DFT results

We ran Quantum ESPRESSO (PBE, equivalent core) on the dimer configuration with oxygen bridging Cl–Si on the left and Si(O)–H on the right and found that its O 1s shift is -0.43 eV and its Si 2p shift of the left atom is 1.77 eV.
We ran VASP (PBE, initial state) on the H₃C-Si-Si(O)-H dimer structure (ε = +1.5%) and found that its O 1s shift is -0.40 eV and its Si 2p shift of the left atom is -0.15 eV.